Calculated properties

NbSe2Cl2 (C2/m) | r2SCAN+D3(BJ) | a: 6.353 Å | lattice parameter b: 11.40 Å | c-axis lattice parameter: 6.945 Å | D_calc: 4.576 g/cc | avg. NN distance r_NN: 2.471 Å | angle β between the conventional lattice vectors a and c: 111.8 °
Ti4MoCu3 (P4/mmm) | MACE-MPA-0 (machine-learned potential) | bulk modulus B: 127 GPa
Ba3STe2 (I4/mmm) | HSE06 | E_form: -2.08 eV atom⁻¹
Ba3Hf2O7 (I4/mmm) | PBEsol | V/N: 15.5 A^3/atom
Ta2P (P-62m) | PET-OMat-S (machine-learned potential) | G_Hill: 90.02 GPa | E_VRH: 236.5 GPa | elastic stiffness coefficient c11: 317.8 GPa | elastic stiffness coefficient c12: 152.7 GPa | elastic stiffness coefficient c13: 168.9 GPa | elastic stiffness coefficient c33: 289.8 GPa
KAlSe2O8 (C2/m) | r2SCAN | lowest zone-center optical phonon frequency (negative if imaginary): 66.12 1/cm | average ε_∞: 2.598 | isotropically averaged refractive index n(λ → ∞): 1.612
white tin (elemental tin), -2% biaxial strain in the (110) plane | r2SCAN | strain perpendicular to the (110) plane: 1.493 %
Hf2ZrTa3Mn6 (Cmmm) | optB88-vdW | net spin moment: 0.00 μB/atom
Cd2SSe (I41/amd) | MS2 (remark: doubtful: the gap is so narrow that the bands may be crossed or inverted) | calculated minimum direct energy gap: 0.945 eV
RuPtO4 (Cmmm) | r2SCAN | calculated band gap E_g: 0.00 eV
Mg3CdO4 (Imm2), on the lattice of Mg3ZnO4 | optPBE-vdW | calculated band gap E_g: 2.13 eV
Mg2ZnO3 (Cc), +2.4% biaxial strain in the (001) plane | r2SCAN | a: 5.715 Å | lattice parameter b: 9.887 Å | c-axis lattice parameter: 5.528 Å | D_calc: 3.674 g/cc | avg. NN distance r_NN: 1.981 Å | minimum first-shell distance around Zn: 1.996 Å